silicon, substitutional cobalt, charge -1, spin 1, about Cs symmetry, nucleus: Si with 1 Co at 2.31 Å and 3 Si at 2.34 to 2.35 Å, 2.31 Å from the atom with the most spin; DD-PBE0 on HSE06 geometries; net spin on the atom (in its Voronoi cell): 0.099 electrons